[HSE12] FeWV2 (#225): computed band gap = 0.0 eV
[HSE06@PBE] HfGeO4 (#141): computed band gap = 6.2 eV
[HSE06] FrZnAs (P-6m2), (11-20) surface, 4.2 Å film: computed band gap = 1.6 eV
[HSE06] HgAgRbTe2 (#12): computed band gap = 0.9 eV
[HSE03] AlScRb2F4Cl4 (#139): computed band gap = 5.8 eV
[HSE06] (100)-oriented PdRb2SSe surface (#36), 3.7-Å-thick slab: computed band gap = 1.5 eV
[PBEsol+D3(BJ)] ordered GaSe0.5S0.5 (#8): computed band gap = 1.2 eV
[TM] Al3Ni2Mn, (110)-oriented film, approx. thickness 8 Å, In instead of the outermost Al: computed band gap = 0.0 eV
[LDA] Rb2NaRhF6 (Fm-3m), (110) surface, 12.0 Å film: computed band gap = 1.3 eV
[HSE06] (100)-oriented Ga2In2S5Se surface (#5), 9.3-Å-thick slab (remark: doubtful: the cells may differ in a second way, such as a distortion that only some of them made, so their differences needn't come from the stated change): computed band gap = 2.6 eV
[TPSSh] ordered GaSb0.75As0.25 (#38): computed band gap = 0.3 eV; vs observed: GaSb0.75As0.25 (alloy, F-43m): band gap 0.68 eV (polycrystal, 300 K, optical)
[HSE06] SrRh2Zn, (11-20) film, about 11 Å thick (on the ordered crystal's own axes): computed band gap = 0.0 eV